Calculated properties

Mg2Rh2Si (P4/mbm); MACE-MPA-0 (machine-learned potential); formation energy: -0.66 eV per atom
LaY3Si4 (Cm); PET-OMat-S (machine-learned potential); formation energy: -0.79 eV per atom
BaNi4O8 (R-3m); PBEsol; D(E) averaged from about 0.4 eV below to about 0.4 eV above EF: 0.662 states/eV per atom; spin polarisation near the Fermi level: 54.07 %; largest atomic spin magnetic moment: 0.723 μB
Sr2PdAg (P4/mmm); HSE06; calculated electronic band gap: 0.00 eV
BaSrPdAg (C2); PBEsol; calculated electronic band gap: 0.00 eV
ordered Sn0.5Ge0.25Si0.25 (10-10) (P-3m1), slab thickness 11.0 Å, H-passivated; r2SCAN; D(E) averaged from about 0.2 eV below to about 0.2 eV above EF: 0.039 states/eV per atom; excess energy per unit surface area vs. the bulk and free H2 molecules: 0.074 J/m2
RuPt2Al4 (R-3m), (10-11) surface, 10.8 Å film; LDA; D(E) averaged from about 0.2 eV below to about 0.2 eV above EF: 0.393 states/eV per atom
phenacite-type germanium nitride, Ta-for-Ge substitution (Ta_Ge), 1/12 substitution; r2SCAN; lattice parameter a: 8.054 angstrom; c-axis lattice parameter: 3.126 angstrom; ⟨dNN⟩ (dopant site, 4-fold coordination): 1.966 angstrom; volumetric strain based on volume per atom: 2.561 %
In2PAs (P-6m2), (11-20) surface, 9.7 Å film; r2SCAN+rVV10; work function Φ: 5.28 eV
V2CrGaO6 (R3), neutral vacant vanadium site (Va_V) (site 2 of 2), 40-atom host supercell; HISS; calculated width of the largest electronic gap close to EF: 3.360 eV; calculated electronic gap between occupied and empty levels: 3.360 eV; total spin moment per cell: 1 μB; largest atomic spin magnetic moment: 2.587 μB
CsTaI6 (C2/c), neutral vacant I site (Va_I) (site 1 of 3), 32-atom host supercell; r2SCAN; total spin moment per cell: 1 μB; largest atomic spin magnetic moment: 0.660 μB
Rh2CoRu5Ni4 (Cm); r2SCAN+rVV10; D(E) averaged from about 0.4 eV below to about 0.4 eV above EF: 1.190 states/eV per atom; spin polarisation near the Fermi level: -7.13 %; largest atomic spin magnetic moment: 1.982 μB
θ-tantalum nitride (11-20) (P-6m2), thickness t = 7.3 Å; optB88-vdW (remark: doubtful: it includes the strain energy of another functional's geometry); surface formation energy: 3.43 J/m2
Nb3Sb (Pm-3n); r2SCAN; D(E) averaged from about 0.4 eV below to about 0.4 eV above EF: 0.668 states/eV per atom
Cu6InSi (Pmm2); r2SCAN; lattice parameter a: 4.171 angstrom; lattice parameter b: 5.400 angstrom; c-axis lattice parameter: 4.527 angstrom
Ru5Co3Ge2Si6 (P4mm); AM05 (remark: doubtful: it includes the strain energy of another functional's geometry); formation energy: -0.56 eV per atom
Ta2WVS8 (Pmm2); rVV10; lattice parameter a: 3.299 angstrom; lattice parameter b: 12.27 angstrom; c-axis lattice parameter: 5.716 angstrom
Zr3Co2In3 (P31m), neutral native In interstitial (In_i), 24-atom supercell, referenced to the pure elements; MACE-MPA-0 (machine-learned potential); E_f: 2.21 eV
NbVO5 (Pnma), Zr substituting for Nb, 1 in 4; PBEsol (remark: doubtful); total spin moment per cell: 0.081 μB; largest atomic spin magnetic moment: 0.025 μB
Pd2AuIn (P4/mmm), neutral vacant Au site (Va_Au), 32-atom host supercell; PBEsol+DMFT; largest paramagnetic-state d-shell local moment at long times: 0.012 μB; maximum equal-time d-shell moment: 0.665 μB
LiNi2Si (110) (Fm-3m), thickness t = 5.8 Å; HSE06; D(E) averaged from about 0.2 eV below to about 0.2 eV above EF: 0.358 states/eV per atom
Al8Si (I4/mmm), Cd substituting for Al (next to 10 Al and 2 Si), 1 in 64; PBEsol; D(E) averaged from about 0.4 eV below to about 0.4 eV above EF: 0.410 states/eV per atom
Y5PtSe4 (Fmmm), S-for-Se substitution (S_Se) (site 1 of 2), 1/12 substitution; BEEF-vdW (remark: doubtful: it includes the strain energy of another functional's geometry); ΔE_sub: -0.48 eV
HgZnTe2 (I-42d), (110) surface, 8.9 Å film; PBEsol; surface formation energy: 0.24 J/m2
LaRuIn (10-10) (P-62m), thickness t = 19.3 Å; PBEsol; work function Φ: 2.88 eV
As4O2SeS3 (Cm); r2SCAN+D3(BJ) (remark: doubtful); directionally averaged hole effective mass (harmonic mean): 1.016 m₀
ζ-V4C3 (11-20), thickness t = 7.2 Å; r2SCAN; mean nearest-neighbor separation: 1.947 angstrom; film thickness t from the outermost nuclear positions: 5.941 angstrom; shortest nearest-neighbor distance: 1.886 angstrom
eta-Mn3N2 (I4/mmm), Pt substituting for Mn (5-fold site), 1 in 24; HSE06; total spin moment per cell: 5.045 μB; largest atomic spin magnetic moment: 4.095 μB
Pd3Ni3GeSi2 (P31m); MGGAC; D(E) averaged from about 0.4 eV below to about 0.4 eV above EF: 0.263 states/eV per atom
tetragonal SrTiO3 (I4/mcm), Ge substituting for Ti, 1 in 8; SevenNet-l3i5 (machine-learned potential); ΔE_sub: 4.46 eV
beta-bismuth tetratitanate; r2SCAN; lattice parameter a: 14.72 angstrom; lattice parameter b: 3.777 angstrom; c-axis lattice parameter: 10.16 angstrom
V3Ru4Ni (100) (I4/mmm), thickness t = 4.2 Å; BEEF-vdW; D(E) averaged from about 0.2 eV below to about 0.2 eV above EF: 1.461 states/eV per atom